Simulation summary

At the GGA-PBEsol level, Hf2MnFeRu4 [I4/mmm] shows a density of states within about 0.2 eV of the Fermi level of 0.697 states/eV per atom, a spin polarisation near the Fermi level of 35.42 %, a shear modulus (Hill average) of 104.9 GPa, a Young's modulus (Hill average) of 271.2 GPa, an elastic constant C11 of 335.2 GPa and an elastic constant C12 of 147.4 GPa.
At the r²SCAN level, rhombohedral Al<sub>2</sub>GaLu<sub>2</sub>N<sub>5</sub> [R-3m, rhombohedral] (-2.4% [1-100] uniaxial strain) shows a static dielectric constant of 42.
At the GGA-PBEsol level, rhombohedral BeTe<sub>2</sub>Zn [R3m, rhombohedral] shows a theoretical band gap of 1.7 eV.
According to PET-OMAD-S (machine-learned potential), tetragonal ordered MgS<sub>0.8</sub>Se<sub>0.2</sub> [I4/mmm, tetragonal] has a lowest optical phonon at the zone centre (negative if imaginary) of 74.72 cm⁻¹.
At the r²SCAN level, monoclinic CaHfO<sub>5</sub>Si [C2/c, monoclinic] shows a formation energy of -3.5 eV/atom.
According to HSE, rhombohedral AlAsB<sub>3</sub>N<sub>3</sub> [R3m, rhombohedral] has a volume of 9 Å³/atom.
At the r²SCAN level, trigonal Cu<sub>2</sub>P<sub>2</sub>Zr [P-3m1, trigonal] shows a formation energy of -0.8 eV/atom.
At the GGA-PBEsol level, MgLaCu2Zn2 [P-3m1] shows a theoretical band gap of 0.0 eV.
According to r²SCAN, BaCd3Te4 [P4/mmm] has a volume of 33 Å³/atom.
According to GGA-PBEsol, tetragonal AgCsSe<sub>2</sub>Zn [I-4m2, tetragonal] (remark: doubtful: it relaxed to a cell whose proportions differ from the given one's by over 8%) has a volume of 26 Å³/atom.
According to r²SCAN, tetragonal Na<sub>3</sub>O<sub>4</sub>P [I-42m, tetragonal] has a lowest optical phonon at the zone centre (negative if imaginary) of 130.1 cm⁻¹.
According to OFR2, tetragonal Au<sub>3</sub>Bi<sub>2</sub>Ga [I4/mmm, tetragonal] has a density of states within about 0.2 eV of the Fermi level of 0.425 states/eV per atom.
According to GGA-PBEsol, rhombohedral AgCu<sub>3</sub>Pt [R3m, rhombohedral] has a lowest optical phonon at the zone centre (negative if imaginary) of 50.05 cm⁻¹.
At the PET-OMat-S (machine-learned potential) level, rhombohedral NSnTi<sub>2</sub> [R3m, rhombohedral] shows a shear modulus (Hill average) of 73.24 GPa, a Young's modulus (Hill average) of 187.9 GPa, an elastic constant C11 of 228.6 GPa, an elastic constant C12 of 81.70 GPa, an elastic constant C13 of 109.2 GPa and an elastic constant C33 of 242.7 GPa.
According to r²SCAN, orthorhombic BrF<sub>3</sub>PdRb<sub>2</sub> [Amm2, orthorhombic] has a volume of 23 Å³/atom.
At the GGA-PBEsol level, tetragonal ordered In<sub>0.5</sub>Ga<sub>0.25</sub>Al<sub>0.25</sub>Sb [I-42m, tetragonal] shows a shear modulus (Hill average) of 24.48 GPa, a Young's modulus (Hill average) of 62.58 GPa, an elastic constant C11 of 69.58 GPa, an elastic constant C12 of 35.84 GPa, an elastic constant C13 of 35.79 GPa and an elastic constant C33 of 69.13 GPa.